DFT results

| Formula | Space group | Functional | Remark | Magnetic moment [Bohr magnetons per atom] |
|---|---|---|---|---|
| AgCdTiNbO6 | R3 | HSE06 | - | 0.0 |
| BiThSb | No. 139 | r2SCAN+rVV10 | - | 0.0 |
| SnNb<sub>6</sub>As | No. 210 | LDA | - | 0.0 |
| Cu2CoO2(BO3) | P21/c | r2SCAN+U | - | 0.0 |
| V<sub>3</sub>Cu<sub>2</sub>Pb<sub>2</sub>AgO<sub>12</sub> | No. 88 | r2SCAN+U | the magnetic order is undecided | 0.0 |
| Pt<sub>3</sub>Ir<sub>4</sub>Hf<sub>4</sub>Sc<sub>3</sub>Sb<sub>7</sub> | No. 160 | r²SCAN | - | 0.0 |
| Tc<sub>5</sub>Si<sub>3</sub> | No. 55 | r²SCAN | the magnetic order is undecided | 0.0 |
| Al<sub>3</sub>Si<sub>9</sub>O<sub>3</sub>N<sub>13</sub> | No. 6 | r²SCAN | - | 0.0 |
| Nb<sub>3</sub>BiO<sub>9</sub> | No. 7 | HSE06 | - | 0.0 |
| VKTeO<sub>6</sub> | No. 9 | r2SCAN+U | - | 0.0 |
| trifluorosulfonium tetrafluoroborate ((SF<sub>3</sub>)(BF<sub>4</sub>)) | No. 82 | HSE06+D3 | - | 0.0 |
| alpha-quartz germanium(IV) oxide | - | HSE06 | - | 0.0 |